Computed values

tin antimonide (Sn4Sb) in R-3m by r²SCAN -> resistivity at 300 K of a square wire 8 nm wide in r2SCAN 32.1 μΩ cm
Ti5Cd4C3 in R-3m by r²SCAN -> resistivity at 300 K of a square wire 8 nm wide in r2SCAN 21.6 μΩ cm
intermetallic PdAu3Be4 in R3 by r²SCAN -> resistivity at 300 K of a square wire 8 nm wide in r2SCAN 29.8 μΩ cm
B2 TiFe by r²SCAN -> resistivity at 300 K of a square wire 8 nm wide in r2SCAN 33.5 μΩ cm
Zr2NbBeB5 in P3m1 by r²SCAN -> resistivity at 300 K of a square wire 8 nm wide in r2SCAN 36.7 μΩ cm
scandium zinc aluminum germanide (Sc3ZnAl7Ge) in P-1 by r²SCAN -> resistivity at 300 K of a square wire 8 nm wide in r2SCAN 27.5 μΩ cm
intermetallic LiGa2 in P6_3/mmc by r²SCAN -> resistivity at 300 K of a square wire 8 nm wide in r2SCAN 16.3 μΩ cm
Ti2CN in I4_1/amd by r²SCAN -> resistivity at 300 K of a square wire 8 nm wide in r2SCAN 19.1 μΩ cm
intermetallic V3Mo2Tc3 in Pmmm by r²SCAN -> resistivity at 300 K of a square wire 8 nm wide in r2SCAN 19.4 μΩ cm
CaF2-type PtGa2 by r²SCAN -> resistivity at 300 K of a square wire 8 nm wide in r2SCAN 21.1 μΩ cm
zirconium beryllium silicide (ZrBeSi) in P6_3/mmc by r²SCAN -> resistivity at 300 K of a square wire 8 nm wide in r2SCAN 59.3 μΩ cm
intermetallic NiAg5Al2 in P4/mmm by r²SCAN -> resistivity at 300 K of a square wire 8 nm wide in r2SCAN 18.1 μΩ cm
cobalt nickel zinc silicide (CoNi4Zn2Si8) in I-4m2 by r²SCAN -> resistivity at 300 K of a square wire 8 nm wide in r2SCAN 23.1 μΩ cm
Ti3VB4CO in R3m by r²SCAN -> resistivity at 300 K of a square wire 8 nm wide in r2SCAN 35.4 μΩ cm
iron diboride in Pmmn by r²SCAN -> resistivity at 300 K of a square wire 8 nm wide in r2SCAN 46.9 μΩ cm
intermetallic SrCuZn2 in R-3m by r²SCAN -> resistivity at 300 K of a square wire 8 nm wide in r2SCAN 19.0 μΩ cm
CrB-type vanadium monoboride in Cmcm by r²SCAN -> resistivity at 300 K of a square wire 8 nm wide in r2SCAN 22.2 μΩ cm
strontium zirconium nitride (SrZr2N3) in P-3m1 by r²SCAN -> resistivity at 300 K of a square wire 8 nm wide in r2SCAN 51.6 μΩ cm
lithium rhodium arsenide (Li2Rh3As) in P-3m1 by r²SCAN -> resistivity at 300 K of a square wire 8 nm wide in r2SCAN 20.0 μΩ cm
dysprosium gallium telluride (DyGaTe) in P-3m1 by r²SCAN -> resistivity at 300 K of a square wire 8 nm wide in r2SCAN 107.5 μΩ cm
intermetallic Li2CuAl in F-43m by r²SCAN -> resistivity at 300 K of a square wire 8 nm wide in r2SCAN 15.9 μΩ cm, product of density and phonon-limited resistivity at 300 K 20.1 μΩ cm g/cm³
intermetallic ZrRhSn in F-43m by r²SCAN -> resistivity at 300 K of a square wire 8 nm wide in r2SCAN 122.9 μΩ cm
titanium vanadium boride (TiV2B6) in Cmmm by r²SCAN -> resistivity at 300 K of a square wire 8 nm wide in r2SCAN 19.9 μΩ cm
titanium niobium gallium hydride (Ti2NbGaH) in P4/mmm by r²SCAN -> resistivity at 300 K of a square wire 8 nm wide in r2SCAN 95.3 μΩ cm